| formula | space group | case | functional | remark | result |
|---|---|---|---|---|---|
| the gas-phase abstraction W(CH3)6 + OH → W(CH2)(CH3)5 + H2O | - | - | transition-state theory with Eckart tunneling on ωB97M-V//ωB97X-D3(BJ) | not checked against measurements; overstated, as the saddle lies below the reactants | log10 k_HPL at 100 °C (k in cm³/molecule/s) -12.1; log10 k_HPL at 200 °C (k in cm³/molecule/s) -12.2; log10 k_HPL at 300 °C (k in cm³/molecule/s) -12.2; log10 k_HPL at 400 °C (k in cm³/molecule/s) -12.2 |
| amorphous 2:3:1 indium-gallium-zinc oxide | - | O atom (bonded to 2 In and 1 Zn at 1.88 to 2.09 Å), pristine, quenched model 4 | r2SCAN meta-GGA | such values missed their lab check; a learned potential made the glass | ¹⁷O quadrupolar coupling constant C_Q 6.01 MHz; quadrupolar asymmetry 0.55 |
| (001)-oriented ferroelectric PbZr0.5Ti0.5O3 film (P4mm) sandwiched between short-circuited nickel-terminated NiAl(001) electrodes | - | 16 cation planes thick, ending in (Zr,Ti)O2 below and PbO above, ordered alloy, CsCl-type NiAl strained to fit the film, abrupt single-domain model, polarized away from the top interface | r2SCAN+rVV10 | the same calculation in HSE06 missed its lab check; carriers spilled into the film in r2SCAN+rVV10, so barriers and fields reflect a pinned band edge, not the interface | Φn (P pointing away from the interface) 1.65 eV; electron injection barrier at the electrode to which the polarization points -0.12 eV; p-type SBH (polarization away from the interface) 1.18 eV; hole SBH at the interface on the head side of the polarization vector 2.95 eV |
| bare Si(001)-2×1 | - | band of the Si-C stretch of CH3 bonded to Si (one mode per cell) at the reacting site after the step SiH3CH3(g) → SiH2CH3* + H* (at the two atoms of one dimer (bare Si and bare Ge)), 2.4 nm² surface cell | DFT (PBEsol) | the product may have lower forms | average length of the bonds undergoing the stretching vibration 1.872 Å |
| R-type 2L-WS2 in a sliding-induced stacking transition from AbA BcB to AbA CaC | - | vertical pressure Pz = 0.5 GPa, site labels in bottom-up order, uppercase anions | optB86b-vdW | not checked against measurements; this method probably binds layers somewhat too strongly | sliding activation barrier Ea 17.53 meV per unit cell; interlayer slip barrier per unit interface area 2.016 meV/Å^2 |
| gas-phase dissociative ionization e⁻ + Pt(MeCp)Me2(NH2) → Pt(MeCp)Me(NH2) + CH3⁺ + 2 e⁻ | - | - | r2SCAN-D4//ωB97X-D3(BJ) | not checked against measurements | thermodynamic energy threshold E_thr at 0 K 11.89 eV |
| amorphous-phase Ga2O3 | - | O atom (bonded to 3 Ga; 3.67 Å from the defect) at interstitial H (charge -1; as H on metal; nearest metals Ga at 1.7 Å, Ga at 1.8 Å, Ga at 2.6 Å, Ga at 2.9 Å and Ga at 3.2 Å) | r2SCAN meta-GGA | such values missed their lab check; a learned potential made the glass; usually not the lowest form at this charge | ¹⁷O quadrupolar coupling constant C_Q 5.23 MHz; quadrupolar asymmetry 0.34 |
| amorphous 3:1:1 indium-gallium-zinc oxide | - | O atom (bonded to 4 In; 3.05 Å from the defect) at interstitial H (charge +1; as a hydroxyl; nearest metals In at 2.6 Å, In at 2.6 Å, In at 2.6 Å, Ga at 2.7 Å and In at 2.8 Å) | r2SCAN meta-GGA | such values missed their lab check; a learned potential made the glass; includes a lasting rearrangement of the glass | ¹⁷O quadrupolar coupling constant C_Q 1.94 MHz; quadrupolar asymmetry 0.71 |
| Ge (Fd-3m) with V on 1.56% of the Ge sites (6.8×10²⁰ cm⁻³) | - | periodic array of neutral dopants, at the undoped r2SCAN lattice, no spin-orbit coupling, conduction band edge taken at L | TASK on r2SCAN geometries | not checked against measurements | depth of EF below the valence-band edge for rigid undoped-host bands with the same hole count 0.361 eV; DOS(EF) of the pristine host under equivalent rigid-band hole doping 3.1e+21 per eV per cm³ |
| zincite (ZnO) | - | nitrogen dopant on an oxygen site adjacent to a silicon dopant on a zinc site, charge +1, Cs symmetry, local vibrational mode: the 3rd highest of 10, mainly a stretch of O-Si | r2SCAN meta-GGA | its lab check passed, but had no case like this | harmonic vibrational frequency 765 cm-1; harmonic frequency with the defect's ²⁸Si replaced by ³⁰Si 754 cm-1; harmonic wavenumber after ¹⁶O → ¹⁸O isotopic substitution of one oxygen atom 1.69 Å from the defect's silicon 759 cm-1 |
| zincblende GaAs | - | tungsten interstitial defect, charge +3, spin 3/2, about Td symmetry, nucleus: As with 4 Ga at 2.37 to 2.47 Å, 5.06 Å from the atom with the most spin, mean of 4 alike | PBEsol on HSE06 geometries | - | quadrupole coupling constant e²qQ/h of ⁷⁵As 73.7 MHz; Voronoi atomic spin population ρ 0.022 electrons |
| the reaction Ru(cymene)(chd)* → Ru(cyclo[C(C(CH3)2)CHCHC(CH3)CHCH])(chd)* + H* on Ru(0001) precovered with 5.0 O per nm² | - | 1.59 nm² cell, chd: 1,3-cyclohexadiene, cymene: p-cymene | harmonic transition-state theory on optB88-vdW//rev-vdW-DF2 | the same calculation in rev-vdW-DF2 missed its lab check on clean surfaces' barriers; may be too fast, as any rise to the separated fragments isn't counted | log10(k1/s⁻¹), forward step, T = 200 °C 5.4; log10(k1/s⁻¹), forward step, T = 300 °C 6.7; log10(k1/s⁻¹), forward step, T = 400 °C 7.6 |
| otherwise unpassivated GaAs(110) surface | - | reaction CH3* + H* → CH4(g) (recombinative desorption) at two bonded surface atoms (Al-CH3 and As-H), 1.35 nm² supercell | RPBE//r2SCAN+rVV10 | not checked against measurements | ΔE_rxn (separated products) -0.39 eV; energy change of reaction up to the adsorbed products -0.24 eV; desorption energy E_des (gaseous product) -0.15 eV |
| breaking by OH⁻, in water, of the Ge-Ge bond of a corner Ge(OH)-Ge on a ten-atom germanium cage capped with H (a (111)-face cluster model of germanium) | - | microsolvated by 3 additional H2O, c(etchant) = 1 mol/L, direct path without an adduct | r2SCAN-D4/SMD//B3LYP-D4 | this method missed its lab check; ωB97M-V's barriers for Ge and SiGe are far above those from measured etch rates | largest free energy barrier at 25 °C measured from the reactants or any preceding minimum 76.2 kJ mol⁻¹; base-10 logarithm of the per-bond Eyring rate in s⁻¹ at 25 °C and an etchant concentration of 1 mol L⁻¹ -0.6 |
| protonolysis reaction Hf(CH3O)2Cl2(g) + CH3OH(g) → Hf(CH3O)3Cl(g) + HCl(g) | - | - | CCSD(T)//ωB97X-D3(BJ) | the same calculation in ωB97M-V missed its lab check on transition metals' reaction enthalpies | enthalpy change from reactants to products at 298 K 20.5 kJ mol⁻¹ |
| alpha-SnO | P4/nmm, #129 | fluorine dopant on an oxygen site adjacent to a nitrogen dopant on an oxygen site, charge 0, C2 symmetry, local vibrational mode: the only one | HSE06 at r2SCAN's lattice | its lab check passed, but had no case like this | vibrational wavenumber in the harmonic approximation using a cell with 72 sites and a single k point 576 cm-1 |
| 4H-SiC | - | phosphorus dopant on a silicon site adjacent to a sulfur dopant on a carbon site, polytype 4H, total charge Q = +1, local symmetry Cs | r2SCAN meta-GGA | - | mean P–C distance (defect P to 3 C neighbours) 1.807 Å; net spin magnetic moment 0 μ_B |
| reaction NH3* → NH2* + H* on Rh(211) precovered with 1.7 hfac per nm² | - | 1.78 nm² cell, hfac: hexafluoroacetylacetonate | optB88-vdW//rev-vdW-DF2 | the same calculation in rev-vdW-DF2 missed its lab check on clean surfaces' barriers; the layer has a lower arrangement that the search missed; the search may have missed a lower arrangement of the layer; any barrier to entering the layer is left out | saddle-point energy with respect to the gaseous reactant -0.45 eV |
| polar orthorhombic (Pca21) ZrO2 with Ba on 6.25% of the cation sites and compensating vacancies on 3.12% of the O sites | - | clamped to the polar phase's (001) plane at +2% biaxial strain, in its own lowest orientation, one quasi-random Zr30Ba2O62 cell | DFT-LDA | not checked against measurements | min(apc, bpc, cpc) 4.959 Å; median of the three pseudocubic lattice parameters 5.112 Å; largest pseudocubic lattice parameter 5.359 Å |
| NbSi2 | P6_222, #180 | cobalt dopant on a silicon site | optB86b-vdW on r2SCAN geometries | not checked against measurements | heat of solution of cobalt (references: bulk Co and bulk Si) 1.39 eV |
| hexagonal La2O3 | P-3m1, #164 | fluorine dopant on an oxygen site adjacent to an oxygen vacancy defect, charge -2, spin 3/2, on the O site with 6 La at a mean 2.73 Å and the O site with 4 La at a mean 2.39 Å, about Cs symmetry, nucleus: La with 6 O at 2.31 to 2.73 Å and 1 F at 2.96 Å, 3.83 Å from the atom with the most spin | r2SCAN on HSE06 geometries | the ground state is unsure | Voronoi atomic spin population ρ 0.172 electrons |
| hydroxylated α-cristobalite SiO2(101) (single silanols, 4.9 OH/nm²) | - | C atom (in C8H20HfN2; bonded to 2 H, N and C; C-N 1.45 Å, C-C 1.53 Å) of the adsorbed product of the step O-Hf(NEt2)3* + H → O-Hf(NEt2)2* + HNEt2 (earlier: Hf(NEt2)4 binds at O-H and loses NEt2 as HNEt2), at a coverage of 0.61/nm² | r2SCAN ΔSCF on r2SCAN+rVV10 geometries | its lab check passed, but had no case like this; the product may have lower forms | C 1s BE (vs. E_vac of the adsorbate-free surface, one-point calibration to experiment) 291.01 eV |
| LiF(100) | - | ligand transfer F* + HCOOH → HCOO* + HF, which hands HCOO to a top Li atom (originally bonded to 5 F), 1.18 nm² cell | ωB97M-V//r2SCAN+rVV10 | r2SCAN+rVV10 missed its lab check on barriers; a lower path may exist; no saddle was found; the ligand ends on another atom | activation energy Ea, referenced to the adsorbed state 1.16 eV |
| a-Ga-Zn-O (cation ratio Ga:Zn = 2:1) | - | Ga atom (bonded to 4 O; 3.52 Å from the defect) at an O vacancy (charge 0; the missing O was bonded to 2 Ga and 1 Zn; nearest metals Ga at 1.4 Å, Ga at 1.7 Å, Zn at 2.3 Å, Ga at 3.1 Å and Ga at 3.1 Å) | LAK on r2SCAN geometries | such values missed their lab check; a learned potential made the glass | ⁷¹Ga quadrupole coupling constant (C_Q) 25.5 MHz |
| sapphire (Al2O3) | - | copper dopant on an aluminum site, spin state with total moment 1 μB for defect charge -1 and 0 μB for defect charge -2 | HISS | such barriers missed their lab check, and real ones can be far lower | classical barrier for electron capture at charge state -1 (configuration-coordinate diagram) 1.14 eV; Marcus electron-capture barrier, q = -1 0.70 eV; activation barrier for capture of a hole at charge -2, Marcus model 2.46 eV |
| Cl-covered Co(0001) at a coverage of 19.0 Cl atoms/nm², starting from the clean surface | - | reaction Cl(g) → Cl(surface), 0.63 nm² supercell | rev-vdW-DF2//r2SCAN+rVV10 | r2SCAN+rVV10 missed its lab check; a lower structure may exist; a rebuilt layer, which a real surface needn't reach | average reaction energy from zero to this coverage -2.72 eV |
| aqueous conversion of [Cd(C2H5O7P2)(H2O)4]⁻ (octahedral, singlet, ligand bound by 2 phosphoryl O, protonated at alcohol O and phosphoryl O) to [Cd(C2H5O7P2)(H2O)5]⁻ (capped trigonal prismatic, singlet, ligand bound by 2 phosphoryl O, protonated at alcohol O and phosphoryl O) | - | balanced by liquid water; ligand, in any protonation state: 1-hydroxyethane-1,1-diphosphonate | r2SCAN-D4/SMD//B3LYP-D4 with no outer waters | not checked against measurements | ΔG°(25 °C) 9.2 kJ mol⁻¹ |
| reaction 1/2 [Cu(Me-amd)]2(g) → Cu(s) + 1/2 HMe-amd(g) + 1/2 CH3NC(CH3)NCH2(g) | - | HMe-amd: N,N'-dimethylacetamidine, Me-amd: N,N'-dimethylacetamidinate | RPBE//rev-vdW-DF2 | this method missed its lab check, putting depositions too far uphill | ΔE_elec of reaction 0.04 eV; reaction free energy at 200 °C with each gas at 1 bar -0.48 eV; reaction free energy at 300 °C with each gas at 1 bar -0.57 eV; reaction free energy at 400 °C with each gas at 1 bar -0.67 eV |
| HfO2/SiO2 on s-Si0.5Ge0.5(001) (pseudomorphic to Si) | - | O atom (bonded to 2 Si at 1.64 Å with an angle of 163°; 2.4 Å into the amorphous SiO2 from the Si0.5Ge0.5/SiO2 interface at the channel's upper face) in a stack | PBEsol ΔSCF on HSE06 geometries | atoms' shifts narrowly missed their lab check; one small model of the interface; the alloy is an ordered stand-in | O 1s photoelectron peak shift in binding energy, zeroed at the mean line within the amorphous SiO2 film on the channel's upper side 0.09 eV; initial-state component of the O 1s binding-energy shift, referenced to the average peak position inside the a-SiO2 on the channel's top surface 0.22 eV; final-state term of ΔBE(O 1s) vs. avg. BE inside a-SiO2 on the channel's top side -0.13 eV |
| antipolar orthorhombic (Pbca) ZrO2 with N on 3.12% of the anion sites and H on 3.12% of the anion sites | - | supercell of Zr32O60N2H2, σij = 0 for all components | DFT-LDA | not checked against measurements | ΔE relative to the polar Pca2_1 phase -10.9 meV per formula unit |
| antipolar orthorhombic (Pbca) ZrO2 with Ca on 6.25% of the cation sites and W on 6.25% of the cation sites | - | stress-free, one quasi-random Zr28Ca2W2O64 cell | DFT (PBEsol) | not checked against measurements | calculated energy band gap (counting any defect levels) 2.58 eV |
| baddeleyite (ZrO2) | - | calcium dopant on a zirconium site adjacent to a tantalum dopant on a zirconium site, charge -2, spin 1/2, about C1 symmetry, nucleus: O with 3 Zr at 2.10 to 2.31 Å and 1 Ta at 2.24 Å, 2.24 Å from the atom with the most spin | HSE06 hybrid DFT | - | ¹⁷O isotropic hyperfine coupling constant 0.03 MHz; uniaxial hyperfine constant b of the oxygen-17 nucleus (A∥ = a + 2b) -3.74 MHz; ¹⁷O quadrupole coupling constant -1.09 MHz; η_EFG 0.75; Voronoi atomic spin population ρ 0.039 electrons; l = 1 component of the spin population in the atom's PAW sphere 0.007 electrons |